{"formula": "CoPt2Ni5", "sg": "I4/mmm", "case": "+0.75% uniaxial strain along [001]", "xc": "DFT-LDA", "DOS within ~0.2 eV of E_F [states/eV per atom]": 1.456, "spin polarization around the Fermi energy [%]": -62.99, "max. atomic spin moment m_s [Bohr magnetons]": 1.812}
{"formula": "Zn2Ge3", "sg": "C2/m", "xc": "HSE12s", "DOS within ~0.2 eV of E_F [states/eV per atom]": 0.325}
{"formula": "LuTe", "sg": "P-6m2", "xc": "SCAN", "DOS within ~0.2 eV of E_F [states/eV per atom]": 0.957, "mean Fermi speed [10⁵ m/s]": 3.926}
{"formula": "PdPt5", "sg": "C2/m", "case": "at 2.5 GPa", "xc": "DFT (PBEsol)", "DOS within ~0.2 eV of E_F [states/eV per atom]": 1.743}
{"formula": "Ti2CrMo", "sg": "P4/mmm", "xc": "DFT (PBEsol)", "DOS within ~0.2 eV of E_F [states/eV per atom]": 1.347, "mean Fermi speed [10⁵ m/s]": 3.588, "spin polarization around the Fermi energy [%]": -22.94, "max. atomic spin moment m_s [Bohr magnetons]": 1.678}
{"formula": "La2Mo2C3", "sg": "C2/m", "case": "on the lattice of Y2Mo2C3", "xc": "r2SCAN meta-GGA", "DOS within ~0.2 eV of E_F [states/eV per atom]": 0.407}
{"formula": "In7Te", "sg": "Fm-3m", "case": "+1.5% uniaxial strain along [110]", "xc": "r2SCAN meta-GGA", "remark": "doubtful: the k-mesh, or the interpolation on it, may be too coarse", "DOS within ~0.2 eV of E_F [states/eV per atom]": 0.354, "E(ε) − E(0) [meV atom⁻¹]": 0.403, "uniaxial stress (+ tensile, − compressive) [GPa]": 0.430}
{"formula": "ReFe2Si", "sg": "Fm-3m", "xc": "PBEsol+SOC", "DOS within ~0.2 eV of E_F [states/eV per atom]": 0.785, "max. atomic spin moment m_s [Bohr magnetons]": 1.180, "highest atom-resolved orbital moment m_L in absolute value [Bohr magnetons]": 0.059}
{"formula": "PrMo2Si2C", "sg": "P4/mmm", "case": "-1.5% biaxial strain in the (001) plane", "xc": "vdW-DF3-opt1", "DOS within ~0.2 eV of E_F [states/eV per atom]": 0.528, "E(ε) − E(0) [meV atom⁻¹]": 10.31, "mean biaxial stress (tension positive) [GPa]": -6.922}
{"formula": "CSi4", "sg": "I4_1/amd", "xc": "DFT (PBEsol)", "DOS within ~0.2 eV of E_F [states/eV per atom]": 0.103}
{"formula": "Cr7Ge", "sg": "Pm-3", "xc": "DFT (PBEsol)", "DOS within ~0.2 eV of E_F [states/eV per atom]": 0.938}
{"formula": "In5SbAs4", "sg": "I4/mmm", "xc": "DFT-LDA", "DOS within ~0.2 eV of E_F [states/eV per atom]": 0.577}